Calculated properties

Crystal; Space group; System; Theory; Remark; Result
tetragonal intermetallic TiAu2; I4/mmm, no. 139; strontium at the titanium position (Sr_Ti), 1 in 9; DFT (PBEsol); -; "cell parameter a 3.458 Å; c 8.536 Å; average distance from the dopant site to its 10 nearest neighbors 2.895 Å; relative change in volume per atom 3.472 %"
trigonal Al2BP2As(11-20) surface; P3m1, no. 156; 7.4 Å film; DFT (PBEsol); -; E_surf 0.9 J/m^2
Nb3Ni5Sb5; P1; Ti substituting for Nb (site 1 of 2), 1 in 6; DFT-LDA; doubtful: it includes the strain energy of another functional's geometry; substitutional energy -0.5 eV
Sc4Ru3In; P4/mmm; Mg substituting for Sc, 1 in 16; PET-OMat-S (machine-learned potential); -; substitutional energy 1.1 eV